Simulation summary

- rhombohedral CaPd4Ga2Al in R-3m, No. 166, (10-10) surface, 6.2 Å film: HSEsol calculated band gap 0.00 eV
- tetragonal CaZn2GaAl in I-4m2, No. 119, (100) surface, 4.1 Å film: HSE calculated band gap 0.00 eV
- cubic LaCrCl6 in Fm-3m, No. 225: PBEsol+U calculated band gap 1.88 eV
- tetragonal VGeSb in P4/nmm, No. 129: HSEsol calculated band gap 0.00 eV
- monoclinic ordered Zr0.5Ti0.5VMo2N4 in C2/m, No. 12: PBEsol+DMFT calculated band gap 0.00 eV
- ScHfAu4, (010)-oriented film, about 9 Å thick ({100} on the underlying tetragonal axes), with Pt for the outermost Au: r²SCAN calculated band gap 0.00 eV
- tetragonal GdPdSb2 in P4/nmm, No. 129, (100) surface, 8.8 Å film: HSE calculated band gap 0.00 eV
- rhombohedral BaPt3 in R-3m, No. 166, (11-20) surface, 6.8 Å film: HSE calculated band gap 0.00 eV